Compound, Space group, Functional, Result
Zr2FeNiSb2, R3m, r2SCAN shifted to the HSE06 gap, long-wavelength refractive index 4.13; high-frequency dielectric constant 17.1; index of refraction at 589 nm 6.16; optical birefringence (λ → ∞) 0.044; birefringence at 589 nm 0.134; direct-transition absorption onset at α = 1 × 10⁴ cm⁻¹ 1.67 eV
NaLuRuH6, F-43m, DFT (r2SCAN), average Na Bader charge 0.83 e; average Lu Bader charge 1.96 e; average Ru Bader charge -0.03 e; average H Bader charge -0.46 e
Ba2In2Sn7, C2/m, DFT (r2SCAN), free-carrier plasma energy without interband screening 2.68 eV; unscreened plasma energy (minimum over polarisation directions) 2.30 eV; lowest plasmon excitation energy 11.22 eV; −Re(ε)/Im(ε) at a wavelength of 633 nm 0.10; solar absorptivity of the opaque material 39 %; visible light transmittance of a 10 nm film 20 %
SmRu3B2, P6/mmm, DFT (r2SCAN), average Sm Bader charge 1.50 e; average Ru Bader charge -0.29 e; average B Bader charge -0.31 e
LaPd2Au, R-3m, DFT (r2SCAN), formation energy -0.73 eV atom⁻¹
NaLiMoBr6, P-31c, r2SCAN+U+rVV10, electron band mass 0.93 m₀
Tl4AgNp3O12, Im-3m, r2SCAN+U, average Bader volume of Tl 25.1 Å³; average Bader volume of Ag 16.6 Å³; average Bader volume of Np 13.7 Å³; average Bader volume of O 13.4 Å³
CoFeRhS4, P4_122, DFT (r2SCAN), magnetic moment at the Co site -2.00 μ_B; magnetic moment at the Fe site 3.64 μ_B